According to r2SCAN, hydrogen interstitial close to the amorphous La2O3/amorphous SiO2 interface (charge-dependent bonding (+1: 1 La + 1 O, -1: 3 La), 1.6 Å within a-La2O3 from interface 2) (remark: one site in one model; shallow levels aren't counted) has a most stable defect charge state with the Fermi energy at the amorphous La2O3 valence-band edge of 1 e and a stable charge state with the Fermi level at the conduction band minimum of a-La2O3 of -1 e.
According to HISS, O vacancy near the amorphous La2O3/amorphous HfO2 interface (layer: amorphous HfO2, distance from interface 1: 5.4 Å, bonded atoms: 3 Hf) (remark: one site in one model; shallow levels aren't counted; a lower structure may be missing) has a most stable defect charge state with the Fermi energy at the amorphous La2O3 valence-band edge of 2 e and a stable charge state with the Fermi level at the conduction band minimum of a-La2O3 of -2 e.